We ran r2SCAN+rVV10 on the GaN (0001) face bearing NH3 on one in four first-layer Ga atoms and NH2 on all the others, once it has adsorbed 5.7 HCl/nm² (1.05 nm² cell) (remark: a rebuilt layer, which a real surface needn't reach; from a provisional projection; the polar slab has an unscreened field) and found that its average ICOHP of the H-N bonds for added H coordinated to 1 N is -9.32 eV and its avg. H-N bond order from ICOBI, added H on 1 N is 0.83.